Calculations on an O atom (bonded to 1 In, 1 Ga and 1 Zn at 1.84 to 2.22 Å) in amorphous InGaZnO₄ quenched at 3 K/ps (sample 3, generated by quenching, no defect introduced) with r2SCAN with semicore states (remark: such values missed their lab check; a learned potential made the glass) yield a quadrupole coupling C_Q of ¹⁷O of -2.86 MHz.